Calculated properties

When Cl at the Σ13 (431)[-111] symmetric tilt grain boundary in fcc Cu (one solute atom per 0.98 nm²) is calculated with r2SCAN (remark: this method missed its lab check), the min E_seg vs. substitutional solute in bulk Cu (E_seg < 0: segregation favored) is -1.25 eV.